First-principles data

* orthorhombic YSe2 (yttrium diselenide) (Immm, No. 71): r2SCAN formation energy from the elements -1.80 eV/atom
* monoclinic Mo3NbTaTi (P2/m, No. 10), 1 + 1 superlattice: WC (remark: doubtful: it includes the strain energy of another functional's geometry) formation energy from the elements -0.09 eV/atom